| compound | symmetry | system | method | remark | result | expt. |
|---|---|---|---|---|---|---|
| Zr4NiCo | I422 | - | DFT (r2SCAN) | - | lowest zone-centre optic mode frequency (negative when imaginary) 106.0 cm-1 | - |
| ScZn5 | F-43m | on the lattice of ScCu5 | DFT-PBEsol | - | lowest zone-centre optic mode frequency (negative when imaginary) 86.09 cm-1 | - |
| tetragonal Fe2B | I4/mcm | - | HSE03 | - | lowest zone-centre optic mode frequency (negative when imaginary) -144.6 cm-1 | - |
| CuAl4GaO8 | R3m | - | hybrid DFT (HSE06) | - | lowest zone-centre optic mode frequency (negative when imaginary) 137.7 cm-1 | - |
| trigonal MgMn3Se3Te | P3m1, No. 156 | - | DFT (r2SCAN) | not the ground state | lowest zone-centre optic mode frequency (negative when imaginary) 31.98 cm-1 | - |
| GaAlAs2 | P2/m | - | DFT-PBEsol | - | lowest zone-centre optic mode frequency (negative when imaginary) 49.51 cm-1; average lattice thermal conductivity at 300 K 21.79 W/(m K); average lattice thermal conductivity of the isotopically pure crystal at 300 K 22.04 W/(m K) | Al0.5Ga0.5As (alloy, F-43m): thermal conductivity = 11 W/(m K) (alloy) |
| orthorhombic HfSH2 | Pmn21, No. 31 | lattice fixed to that of HfSeH2 | MACE-MPA-0 (machine-learned potential) | - | lowest zone-centre optic mode frequency (negative when imaginary) 73.90 cm-1 | - |
| orthorhombic Ga3AlP2Bi2 | Amm2, No. 38 | - | PET-OMat-S (machine-learned potential) | - | lowest zone-centre optic mode frequency (negative when imaginary) 34.47 cm-1; average lattice thermal conductivity at 300 K 7.876 W/(m K); average lattice thermal conductivity of the isotopically pure crystal at 300 K 7.922 W/(m K) | - |
| trigonal Ba2SrS3 | P-3m1, No. 164 | - | DFT (r2SCAN) | - | lowest zone-centre optic mode frequency (negative when imaginary) 66.64 cm-1; average lattice thermal conductivity at 300 K 4.616 W/(m K); phonon thermal conductivity κ_ph in the plane normal to c at 300 K 4.480 W/(m K); c-axis component of the lattice thermal conductivity tensor at 300 K 4.888 W/(m K); average lattice thermal conductivity of the isotopically pure crystal at 300 K 4.636 W/(m K) | - |
| orthorhombic PtAu5 | Cmmm, No. 65 | under biaxial strain of -2.4% in the (100) plane | DFT (r2SCAN) | - | lowest zone-centre optic mode frequency (negative when imaginary) 65.80 cm-1 | - |
| SrBaAsCl | R3m | - | DFT-PBEsol | - | lowest zone-centre optic mode frequency (negative when imaginary) 84.61 cm-1 | - |
| monoclinic In6P3SbAs2 | Cm, No. 8 | - | DFT (r2SCAN) | - | lowest zone-centre optic mode frequency (negative when imaginary) 36.44 cm-1 | - |
| TiSi2-type TiGe2 | - | -1.5% [001] uniaxial strain | DFT-PBEsol | - | lowest zone-centre optic mode frequency (negative when imaginary) 92.85 cm-1 | - |
| LiCu6In | P-6m2 | - | PET-OMAD-S (machine-learned potential) | - | lowest zone-centre optic mode frequency (negative when imaginary) 90.65 cm-1 | - |
| VMoF6 | R-3 | +1.5% uniaxial strain along [11-20] | hybrid DFT (HSE06) | - | lowest zone-centre optic mode frequency (negative when imaginary) 94.96 cm-1 | - |
| trigonal NaLiBe2Sb2 | P-3m1, No. 164 | - | PET-OMAD-S (machine-learned potential) | - | lowest zone-centre optic mode frequency (negative when imaginary) 47.99 cm-1 | - |